At the r²SCAN+U level, Na2FeTeO6 (space group R3) shows an electron effective mass of 3.50 m0.